First-principles data

| crystal | system | functional | remark | result |
|---|---|---|---|---|
| amorphous InGaZnO4 (cooled at 270 K/ps) | O atom (bonded to 2 Ga and 1 Zn; 3.80 Å from the defect) at interstitial H (charge -1; as a hydroxyl; nearest metals Zn at 2.5 Å, In at 2.5 Å, In at 2.7 Å, Zn at 2.7 Å and Zn at 2.8 Å) | r²SCAN | such values missed their lab check; a learned potential made the glass; the structure isn't a minimum in HSE06; it may ionize in a larger cell; metals trap two of the electrons, and in HSE06 such forms are almost never as stable as charge +1; includes a lasting rearrangement of the glass; the sign means little, as η is near 1 | NQCC C_Q for ¹⁷O -4.12 MHz; electric field gradient asymmetry parameter 0.94 |
| amorphous In-Ga-Zn-O (In:Ga:Zn = 1:2:1) | O atom (bonded to 3 In and 1 Ga at 1.89 to 2.37 Å), no defects, quench #1 | HSE06 on r²SCAN geometries | such values missed their lab check; a learned potential made the glass | NQCC C_Q for ¹⁷O 4.82 MHz |
| amorphous In-Ga oxide (In:Ga = 2:1) | O atom (bonded to 2 In and 1 Ga at 1.85 to 2.15 Å) (the lower in coupling of 2 such), defect-free, quenched sample 2 | HSE06 on r²SCAN geometries | such values missed their lab check; a learned potential made the glass | NQCC C_Q for ¹⁷O 4.55 MHz |
| amorphous Ga2O3 | O atom (bonded to 3 Ga; 2.64 Å from the defect) at interstitial H (charge -1; as H on metal; nearest metals Ga at 1.5 Å, Ga at 3.0 Å, Ga at 3.1 Å, Ga at 3.1 Å and Ga at 3.2 Å) | LAK on r²SCAN geometries | such values missed their lab check; a learned potential made the glass; usually not the lowest form at this charge | NQCC C_Q for ¹⁷O 5.93 MHz |
| amorphous In-Ga-Zn oxide (In:Ga:Zn = 10:1:1) | O atom (neighbours In at 2.09 Å (which has 5 O), In at 2.15 Å (5 O), In at 2.31 Å (5 O), In at 2.51 Å (5 O); 2.47 Å from the defect) at an O vacancy (charge +2; the missing O was bonded to 4 In; nearest metals In at 2.2 Å, In at 2.5 Å, In at 2.6 Å, In at 2.6 Å and In at 3.7 Å) | r²SCAN | such values missed their lab check; a learned potential made the glass | NQCC C_Q for ¹⁷O -3.87 MHz; electric field gradient asymmetry parameter 0.80 |
| amorphous In-Ga oxide (In:Ga = 1:1) | O atom (bonded to 2 In and 1 Ga at 1.85 to 2.25 Å), defect-free, quenched sample 1 | r²SCAN | such values missed their lab check; a learned potential made the glass | NQCC C_Q for ¹⁷O -5.15 MHz; electric field gradient asymmetry parameter 0.77 |